First-principles data

Crystal; Space group; Case; Theory; Remark; Result
ordered InP0.5Sb0.5; P-4m2; -; PBEsol+D3(BJ); doubtful; "shear modulus (Hill average) 23.21 GPa; Young's modulus (Hill average) 61.45 GPa; elastic constant C11 92.11 GPa; elastic constant C12 35.86 GPa; elastic constant C13 46.67 GPa; elastic constant C33 80.99 GPa"
AlIn5N6; P31m; -; DFT (PBE); -; "lattice constant a 6.053 Å; lattice constant c 5.649 Å; density 6.348 g/cm³; mean distance to the nearest neighbour 2.062 Å; shortest distance between two atoms 1.913 Å"
NiIr; P4/mmm; -; rSCAN; -; density of states within about 0.4 eV of the Fermi level 1.204 states/eV per atom
TaNbW2Se8; Pmm2; Bi at the Se position (Bi_{Se}) (site 3 of 4), 1 in 16; r²SCAN+rVV10; doubtful: it includes the strain energy of another functional's geometry; substitution energy 2.01 eV
scheelite ZrGeO4; -; (001) slab, 10.5 Å film; optB88-vdW; doubtful: it includes the strain energy of another functional's geometry; surface energy 1.24 J/m2
Na2Li4InSb; R-3m; neutral Na vacancy (V_{Na}), 32-atom cell, from the pure elements; AM05; doubtful: it includes the strain energy of another functional's geometry; formation energy 0.55 eV
NbSiC2; R3m; Al substituting for Si, 1 in 7; PET-MAD-S 1.6 (machine-learned potential); -; substitution energy -0.19 eV
Hf2GeSiTe2; P-4m2; vanadium at the Hf position, 1 in 8; DFT (PBE); -; density of states within about 0.4 eV of the Fermi level 0.285 states/eV per atom